r²SCAN run on diffusion of the pair of substitutional Cr and a vacancy on Al sites along the (10-14) twin boundary in corundum Al2O3, charge -3 (remark: not checked against measurements; no finite-size charge correction; the two grains differ in potential) finished: migration activation energy Ea,m parallel to [-12-10] = 2.54 eV, migration activation energy Ea,m parallel to [-2021] = 2.46 eV, lowest activation energy for migration along the boundary minus that in the bulk = -0.54 eV
r²SCAN run on 4H-silicon carbide, pair made of an interstitial hydrogen atom and antisite carbon on the silicon sublattice (H_i–C_Si), in its lowest form at each charge (remark: not checked against measurements) finished: lowest principal value of the force dipole tensor at defect charge q = 0 (positive when it dilates the crystal) = -12.7 eV, second-largest principal component of the elastic dipole tensor for charge state 0 (positive if the defect expands the lattice) = -10.5 eV, largest principal value of the elastic dipole tensor in charge state 0 (positive for lattice expansion) = 11.9 eV
r²SCAN run on amorphous phase of In-Ga-Zn-O with 1:3:2 cation stoichiometry, O atom (bonded to 1 Ga and 2 Zn; 3.62 Å from the defect) at an O vacancy holding one H (charge +1; as H on metal; the missing O was bonded to 2 In and 1 Ga; nearest metals Ga at 1.8 Å, In at 2.1 Å, In at 2.2 Å, Ga at 3.1 Å and Ga at 3.2 Å) (remark: such values missed their lab check; a learned potential made the glass) finished: ¹⁷O QCC (C_Q) = 4.39 MHz, asymmetry parameter η of the electric field gradient tensor = 0.25
HSE06 on r2SCAN geometries run on amorphous In-Ga-Zn oxide (In:Ga:Zn = 4:1:1), O atom (neighbours Ga at 1.95 Å (which has 4 O), Zn at 1.99 Å (4 O), In at 2.22 Å (4 O), In at 2.27 Å (6 O); 2.79 Å from the defect) at an O vacancy (charge +1; the missing O was bonded to 4 In; nearest metals In at 1.8 Å, In at 2.1 Å, In at 2.2 Å, In at 2.6 Å and In at 3.6 Å) (remark: not checked against measurements; a learned potential made the glass; this form is never the stable one in HSE06) finished: ¹⁷O isotropic hyperfine coupling constant = -60.9 MHz, smallest-magnitude principal value of the ¹⁷O hyperfine tensor = -47.8 MHz, oxygen-17 principal hyperfine parameter A of intermediate magnitude = -48.0 MHz, ¹⁷O hyperfine principal value (largest in magnitude) = -86.8 MHz
r2SCAN + defect scattering theory run on WSi2 (tungsten disilicide) in I4/mmm, #139, substitutional phosphorus impurity at the silicon site (P_Si) (remark: not checked against measurements; only the initial slope, as a whole at.% may add far less; may not be converged with the cell's size) finished: orientationally averaged specific residual resistivity (dilute limit) = 7.70 μΩ cm per at.%, specific residual resistivity along the a axis (dilute limit) = 7.59 μΩ cm per at.%, Δρ0,c per at.% in the dilute limit = 7.91 μΩ cm per at.%
r²SCAN run on excess chlorine atom in a-Ti37Al27C36, in one cell, at the highest saddle of the easiest endless path, with nearby atoms Al 2.22, Al 2.26, Ti 2.35, Al 2.54 Å away (remark: a learned potential made the glass; no mode is imaginary here, as the unstable one also moves the host) finished: wavenumber of the lowest of three localised chlorine modes in a rigid host = 182 cm-1, vibrational wavenumber of Cl in the frozen host (intermediate of three modes) = 248 cm-1, vibrational frequency ν_max of Cl (highest of 3 modes, fixed host) = 293 cm-1
scalar-relativistic ωB97M-V run on boron–platinum neutral-atom pair in isolation, lowest electronic state found, relative to the separate atoms (remark: not checked against measurements) finished: interatomic potential at 0.2 Å = 6190.3 eV, interatomic potential at 0.25 Å = 3799.8 eV, interatomic potential at 0.3 Å = 2492.9 eV, interatomic potential at 0.35 Å = 1690.8 eV, interatomic potential at 0.4 Å = 1175.5 eV, interatomic potential at 0.45 Å = 838.9 eV
HSE06 on r2SCAN+rVV10 geometries run on 2H-MoSe2 (P63/mmc) with As on 6.25% of the Se sites (2.0×10²¹ cm⁻³), bulk layered crystal, periodic array of neutral dopants, at the undoped r2SCAN+rVV10 lattice, no spin-orbit coupling (remark: not checked against measurements) finished: rigid-band EV − EF of the undoped host at the same hole density = 0.461 eV, DOS at the Fermi level in the rigid-band approximation (undoped host, same hole density) = 1.3e+22 per eV per cm³
rev-vdW-DF2 run on AlO adsorbed on the Al-terminated RuAl(100) surface finished: shortest aluminum-aluminum bond from adsorbate to surface = 2.76 angstrom, d_min(O–Al), adsorbate O to surface Al = 1.93 angstrom, intra-adsorbate Al–O bond length = 1.82 angstrom
RPBE on rescaled rev-vdW-DF2 geometries run on hydrogen outdiffusion at the copper (111) surface, 2.0 H atoms/nm², from its most stable site 2.15 to 4.3 Å deep to that up to 2.15 Å deep finished: effective barrier for the overall process, ZPE not included = 0.33 eV
PBEsol on HSE06 geometries run on Si (silicon), interstitial osmium atom (Os_i), charge 0, spin 1, about Td symmetry, nucleus: Si with 4 Si at 2.32 to 2.35 Å, 4.78 Å from the atom with the most spin, mean of 4 alike (remark: the isotropic part lacks core polarization) finished: A_iso(²⁹Si) = 3.78 MHz, anisotropic ²⁹Si hyperfine constant b (A∥ = a + 2b) = 0.17 MHz
rev-vdW-DF2 run on CH2OH(ads) → CH2(ads) + OH(ads) on Mo3Si(110) with Si termination finished: C-O bond length in the transition state (breaking bond) = 1.92 angstrom, ν‡ (magnitude of the imaginary frequency, fixed slab) = 333 cm-1, net atomic Bader charges summed over the adsorbate in the transition state = -0.78 e, ΔZPE‡ (forward) = -0.09 eV